DFT-HSE06 gives a neutral O vacancy in Ba2LaRuO6 (space group R-3) (30-atom cell, from the pure elements) (remark: not the ground state; doubtful: it includes the strain energy of another functional's geometry) an E_form of 3.9 eV.